First-principles data

Formula & Space group & System & Theory & Remark & Result \\
\hline
V_N near the Si3N4/GaN interface on the polar faces of GaN & - & 2.2 Å into amorphous Si3N4 from interface 2 (N face, (000-1), of GaN), site bonded to 3 Si & HISS & one site in one model; a nearby site is lower; a lower state of another sort isn't counted; its rebonding leaves an atom further out short of a bond; not converged with the cell's size; the same calculation in HSE06 missed its lab check & effective correlation energy U (negative for negative-U behavior), charge state +2 -0.68 eV \\
Cl loss from adsorbed CoCl2 to give CoCl* and Cl* on the Co/Si termination of CoSi(100) in the presence of preadsorbed Si (13.7 atoms nm⁻²) & - & 1.17 nm² surface supercell & harmonic transition-state theory on r²SCAN+rVV10//rev-vdW-DF2 & the same calculation in rev-vdW-DF2 missed its lab check on clean surfaces' barriers; the surface itself rearranges; the layer rearranges into a higher form than its reference, and a lower one may exist; the saddle has no imaginary mode on a rigid slab; the slab's lower magnetic state isn't used & log10 of the site-normalized backward rate constant in s⁻¹ at unit coverages, 300 °C 3.9 \\
dangling bond on an As atom bonded to two Ga and one As, near the interface of Al2O3 deposited on the As-terminated GaAs(001) surface & - & 1.2 Å into the GaAs from interface 1, the upper As-terminated (001) face of GaAs against Al2O3, total charge 0, reaction: As• + H2O → As-OH + H & HISS + transition-state theory with a kT/h prefactor & one path at one site in one model; the released atom ends up bonded, not free; not checked against measurements & log10 of the ZPE-corrected forward rate constant in s⁻¹ at 125 °C 2.1; log10 of the ZPE-corrected forward rate constant in s⁻¹ at 400 °C 6.8; log10 kr (s⁻¹, ZPE-corrected, T = 125 °C) -0.8; log10 kr (s⁻¹, ZPE-corrected, T = 400 °C) 5.0 \\
elementary step *SiIN(C(CH3)(NCH(CH3)2))(CH(CH3)2) → *SiN(C(CH3)(NCH(CH3)2))(CH(CH3)2) + *I on the Co/Si termination of CoSi2(110) & - & - & r²SCAN+rVV10//rev-vdW-DF2 & not checked against measurements & reaction energy for separately adsorbed reactants and products -1.13 eV \\
gaseous HfCpBr2 & - & name: dibromo(cyclopentadienyl)hafnium & binary-encounter-Bethe (BEB) theory on G0W0 levels//ωB97X-D3(BJ) & not checked against measurements & total electron impact ionisation cross-section at 8 eV 0.234 Å²; total electron impact ionisation cross-section at 10 eV 0.661 Å²; total electron impact ionisation cross-section at 12 eV 2.36 Å²; total electron impact ionisation cross-section at 15 eV 6.12 Å²; total electron impact ionisation cross-section at 20 eV 11.9 Å²; total electron impact ionisation cross-section at 30 eV 19.4 Å² \\
a-Ga-Zn-O (cation ratio Ga:Zn = 2:1) & - & Ga atom (bonded to 4 O; 2.08 Å from the defect) at an O vacancy (charge +2; the missing O was bonded to 3 Ga; nearest metals Ga at 2.1 Å, Ga at 2.1 Å, Ga at 2.6 Å, Ga at 2.8 Å and Zn at 2.9 Å) & r2SCAN & such values missed their lab check; a learned potential made the glass & ⁷¹Ga quadrupole coupling C_Q (eQV_zz/h) 26.8 MHz; asymmetry parameter η of the electric field gradient tensor 0.40 \\
surfaceward diffusion of N at C49-TiSi2(021) (Si termination) & - & axes a < c < b, the most weakly bound atom of an adsorbed layer of 4.9 N atoms/nm² (4 per cell), with the others left on the surface, from its most stable site 2.37 to 4.73 Å deep to that up to 2.37 Å deep & RPBE on rescaled rev-vdW-DF2 geometries & not checked against measurements; the real surface would probably be partly covered by its own adatoms; a lower minimum on the inner side makes the barrier from there higher & ZPE-uncorrected overall barrier 1.31 eV \\
an extra N atom in amorphous W36Si14N50 & - & in one cell, at the highest saddle of the easiest endless path, with nearby atoms W 1.78, W 1.95, W 2.42 Å away, without zero-point energy & r2SCAN & not checked against measurements; an unconverged hop may be higher; exchange with the host's own atoms wasn't searched, and may be easier; for H in metallic glasses such barriers are mostly above the measured ones; a learned potential made the glass & activation energy Qp for permeation from gaseous N2 on a per-atom basis 2.30 eV; diffusion barrier 4.28 eV \\
aluminum nitride & - & pair made of a N self-interstitial and a Zr-on-Al substitution, charge -2, Cs symmetry, local vibrational mode: the 2nd highest of 3, mostly of atoms other than the defect's N & r2SCAN & - & mode KE fraction on an N neighbour at 2.31 Å from the defect N (higher value of 2 such neighbours) 0.70; fractional contribution to the mode kinetic energy from an Al atom in the neighbourhood of the defect 0.11; fraction of the mode's kinetic energy localized on the defect's N atom 0.09; mode localization by kinetic energy fraction on the more weakly participating of 2 N neighbors 2.31 Å from the defect's N 0.05 \\
tetragonal (P42/nmc) ZrO2 with Ge on 3.12% of the cation sites and Ce on 3.12% of the cation sites & - & stress-free, one quasi-random Zr30GeCeO64 cell & HSE06 & not checked against measurements & shortest edge length of the pseudo-cubic unit cell 5.080 angstrom; intermediate pseudocubic lattice constant 5.083 angstrom; max(apc, bpc, cpc) 5.206 angstrom \\
sapphire (aluminum oxide) & - & In-on-Al substitution, M_tot = 0 μ_B at q = 0, M_tot = 1 μ_B at q = -1 & DD-r²SCAN & one charge is never the lowest (negative U); such values missed their lab check & Franck-Condon photoionization energy for electron release from charge -1 3.18 eV; vertical PL energy, valence band hole captured by the defect at q = -1 6.97 eV \\
saddle point for the gas-phase TiCl4 + HBr → TiBrCl3 + HCl protonolysis reaction & - & singlet PES & ωB97X-D3(BJ) & - & d(Ti–Cl) of the breaking bond 2.43 angstrom; Mayer bond index of the breaking Ti···Cl bond 0.68; d(H–Br) of the breaking bond 1.69 angstrom; Mayer bond index of the breaking H···Br bond 0.45; interatomic distance R(Ti-Br) of the incipient bond 2.64 angstrom; Mayer bond order between the bond-forming Ti and Br atoms 0.65 \\
amorphous In2O3 & - & O atom (bonded to 4 In at 2.12 to 2.52 Å), defect-free, quenched sample 7 & HSE06 on r²SCAN geometries & such values missed their lab check; a learned potential made the glass & ¹⁷O quadrupole coupling constant (C_Q) -3.77 MHz \\
freestanding ZrO2 membrane with (010) faces and 6 cation layers, derived from the polar oIII polymorph (Pca2_1) & - & 2×1 surface cell, polar axis c, bare, 1 Sr on the Zr sublattice and 1 O vacancy per 54 Å² cell, defects in the middle layers & r²SCAN on r²SCAN+rVV10 geometries & not checked against measurements; includes a rearrangement of a face & solution energy E_sol referenced to NaCl-type SrO and monoclinic ZrO2 -0.228 eV per Sr; absolute change in vacuum-level offset upon doping 1.19 eV \\
C & Fd-3m & Al on C's site next to B on C's site, charge +1, spin 1/2, about Cs symmetry, nucleus: C with 3 C at 1.50 Å and 1 Al at 1.84 Å, with the most spin & HSE06 & probably depends on the cell's size & smallest-magnitude principal component of the carbon-13 HFC tensor 1.94 MHz; intermediate-magnitude principal value of the ¹³C hyperfine tensor 2.19 MHz; ¹³C hyperfine tensor eigenvalue with the largest absolute value 90.5 MHz; core-polarization correction to the ¹³C Fermi-contact hyperfine coupling -34.2 MHz \\
H interstitial near the SiO2/4H-SiC(11-20) interface & - & depth 1.5 Å on the 4H-SiC side of interface 1, 1-C/1-Si bonded at q = +1, 2-fold Si bonded at q = -1 & r2SCAN & one site in one model; a metastable level in HSE06; the same calculation in HSE06 missed its lab check & E(+1/0) − EV in terms of the 4H-SiC valence band edge 1.67 eV; E(0/-1) − EV in terms of the 4H-SiC valence band edge 1.50 eV \\